According to r2SCAN on r2SCAN+rVV10 geometries, a surface Al atom (bonded to 2 F and 3 O, and to N of the adsorbate; 0.8 Å below the adsorbate-free surface's top heavy atom; one of 2 alike) beside reacted NH (turned into FHN (with F from the slab, on Al)) on fluorinated (0001) surface of α-Al₂O₃ with a bridging F density of 15.3 nm⁻² (adsorbate coverage of 0.73 per nm²) (remark: other products may be lower) has a ground-state Bader charge of Al of 2.51 e, an atoms-in-molecules (AIM) charge on Al with the core vacancy present and its charge counted of 2.99 e and a peak-to-peak variation of the initial-state aluminum 2p3/2 shift among like atoms of 0.30 eV.